Calculated properties

Task: estimate the PET-OMat-S (machine-learned potential) result for Al6Ga2Mn (P-62m, #189).
Answer: atomic volume 16 A^3/atom